DFT results

With rev-vdW-DF2, we obtain for ReMo$_{3}$Te$_{8}$ [No. 44] a formation energy from the elements of -0.15 eV atom⁻¹.